Calculations on RhSr2O4 in I4/mmm, #139 with r2SCAN meta-GGA yield a dω_max/dP of 11.3 cm-1/GPa, a mode Grüneisen parameter γ of the highest optical phonon of 2.51, a lowest Grüneisen parameter among modes from 50 cm-1 upward of 0.44 and a modulus of volume elasticity of 140 GPa.